DFT (PBEsol) gives Al4NAs2Sb (I-42m, no. 121) (P = 0.5 GPa) (remark: doubtful) a static permittivity of 15.
DFT (LDA) predicts that RbMg3ZnPAs2 (Pmm2, no. 25) has a mean electron mass of 0.25 m_e.
DFT (r2SCAN) predicts that MnAl (Pm-3m, no. 221) (biaxially strained by +2% in the (111) plane) (remark: without LO-TO splitting) has a top optical phonon of 312 cm-1.
PBEsol+DMFT predicts that NbSe2IBr (P-1) has a calculated band gap of 1.0 eV.
DFT (PBEsol) predicts that LaYS2 (P4/mmm, no. 123) has a resistivity times mean free path, ρλ (mean over directions) of 10.40 10⁻¹⁶ Ω m², a resistivity times mean free path, ρλ (in the basal plane) of 10.56 10⁻¹⁶ Ω m², a resistivity times mean free path, ρλ (along c) of 10.11 10⁻¹⁶ Ω m², a Poisson's ratio (Hill average) of 0.307, a longitudinal speed of sound in a polycrystal of 5.310 km/s and a transverse speed of sound in a polycrystal of 2.803 km/s.
DFT (LDA) gives NaCrTiS4 (Cm) (at 10 GPa) a net moment of 0.4 μB/atom.
DFT (r2SCAN) gives CaI2 (P-62m, no. 189) (remark: without LO-TO splitting) a top optical phonon of 137 cm-1.
DFT (r2SCAN) predicts that Al3PAsSb (P3m1, no. 156) has a mean electron mass of 0.33 m_e.